First-principles data

formula & space group & case & measured & method & remark & result \\
\hline
TaW & R-3m & - & - & EAM (force field) & - & energy relative to the Amm2 structure 162.8 meV/atom \\
Cu$_3$Mg$_2$Zn & R-3m & - & - & DFT (r2SCAN) & - & density of states within about 0.2 eV of the Fermi level 0.381 states/eV per atom \\
O$_4$SiSn & P2 & +1% isotropic strain within the (001) plane & - & SevenNet-0 (machine-learned potential) & - & energy relative to the unstrained cell 0.412 meV/atom; mean in-plane stress, positive in tension 0.412 GPa \\
InAlAsBi & R3m & - & - & DFT (LDA) & doubtful & shear modulus (Hill average) 25.22 GPa; Young's modulus (Hill average) 65.21 GPa; elastic constant C11 90.09 GPa; elastic constant C12 39.16 GPa; elastic constant C13 28.33 GPa; elastic constant C33 100.5 GPa \\
akimotoite (MgO$_3$Si) & - & biaxially strained by -3% in the (0001) plane, cell otherwise fixed & unstrained MgO3Si (enstatite, Pbca): band gap 8.8 eV (300 K, normal-incidence specular reflectance) & hybrid DFT (HSE06) & - & theoretical band gap 8.42 eV \\
SiSn & P63mc & +1% biaxial strain in the (0001) plane & - & DFT-PBE & doubtful & strain normal to the (0001) plane -0.415 % \\
CS$_2$Ti$_2$ & I4/mmm & applied [110]–[001] shear of +3.38% & - & r2SCAN+rVV10 & - & density of states within about 0.2 eV of the Fermi level 0.239 states/eV per atom; energy relative to the unstrained cell 0.865 meV/atom; shear stress 0.465 GPa \\
Fe5Co3 & Im-3m & - & - & DFT-PBEsol & - & formation energy -0.05 eV per atom \\
Na2CaH2Cl2 & P4/mmm & - & - & DFT (LDA) & - & theoretical band gap 2.20 eV \\
1T-PtSe2 & P-3m1 & - & - & PBE+D3(BJ) & - & resistivity times mean free path, ρλ (along c) 31.58 10⁻¹⁶ Ω m² \\
AgCoGe$_2$ & Pmn2$_1$ & - & - & MACE-MPA-0 (machine-learned potential) & - & formation energy 0.07 eV per atom \\
VAlO3 & R32 & - & - & DFT-PBEsol & - & lattice constant a 4.918 Å; lattice constant c 13.20 Å; density 4.538 g/cm³; mean distance to the nearest neighbour 1.915 Å; shortest distance from V to another atom 1.956 Å \\